Calculated properties

r²SCAN run on W9O25Cl4 (space group P2) finished: density = 4.36 g/cc, decomposition energy (negative if stable) = 33 meV per atom, cohesive energy (E_coh) = 6.03 eV atom⁻¹
rev-vdW-DF2 run on BiI3-type DyI3 finished: density = 5.42 g/cc, decomposition energy (negative if stable) = -195 meV per atom
r2SCAN+rVV10 run on rocksalt PbTe (space group Fm-3m) finished: density = 8.13 g/cc, decomposition energy (negative if stable) = -282 meV per atom, cohesive energy (E_coh) = 3.29 eV atom⁻¹ [expt.: density = 8.15 g/cm³ (altaite, 298 K), cohesive energy = 465 kJ/mol (heats of formation)]
r2SCAN+U run on MnReI2Cl4 (space group C2) finished: density = 4.35 g/cc, decomposition energy (negative if stable) = 29 meV per atom